Simulation summary

Cu6ScSi2 in P4/mmm, #123, (113) surface plane by r²SCAN → work function Φ 4.49 eV
trititanium pentoxide (Ti3O5) in C2/m, #12, (102) surface plane by r²SCAN → work function Φ 3.32 eV
Bi2Pb2Ba in I4/mmm, #139, (112) surface plane by r2SCAN+rVV10 → work function Φ 3.61 eV
V3B4 in Immm, (112) surface by r²SCAN → work function Φ 4.72 eV
TiZr2N2 in C2/m, #12, (101) surface plane by r²SCAN → work function Φ 2.58 eV
chromium arsenide (CrAs) in P63/mmc, #194, (20-23) surface plane by r²SCAN → work function Φ 4.74 eV
FeNb8 in Fmmm, #69, (010) surface plane, treated as non-magnetic by r²SCAN → work function Φ 3.92 eV
Tl3Tb5 in I4/mcm, #140, (112) surface plane by r²SCAN → work function Φ 3.25 eV
Zr2N in P42/mnm, #136, (201) surface plane by r²SCAN → work function Φ 2.97 eV
CdAg4Sr in Cmmm, #65, (130) surface plane by r²SCAN → work function Φ 3.60 eV
Nb5ZrC6 in C2/m, #12, (131) surface plane by r²SCAN → work function Φ 3.48 eV
HfZr3N2 in P-3m1, (20-21) surface by r²SCAN → work function Φ 3.47 eV
Tc2Co in Cmcm, (151) surface by r²SCAN → work function Φ 4.57 eV
ZnPtGe in F-43m, #216, (110) surface plane by r²SCAN → work function Φ 4.62 eV
Al2Ni in I4/mmm, #139, (213) surface plane, treated as non-magnetic by r²SCAN → work function Φ 4.30 eV
Sc2N in R-3m, #166, (10-17) surface plane by r2SCAN+rVV10 → work function Φ 3.11 eV